Computed values

An O atom (bonded to 2 In and 1 Zn; 2.98 Å from the defect) at an O vacancy (charge +2; the missing O was bonded to 1 In and 2 Ga; nearest metals Ga at 1.9 Å, Ga at 2.0 Å, In at 2.4 Å, Ga at 3.3 Å and Ga at 3.5 Å) in reduced-density amorphous InGaZnO4 (ρ = 4.75 g cm⁻³) was studied in r2SCAN (remark: not checked against measurements; a learned potential made the glass; without the cell's charged background, about 0.2 eV higher per unit of positive charge; with the core hole its sign may differ), where its initial-state O 1s core-level shift (CLS) from the mean O binding energy in the defect-free film equals 0.12 eV and its initial-state oxygen 1s core-electron binding energy minus that of the same atom without the defect equals 0.42 eV.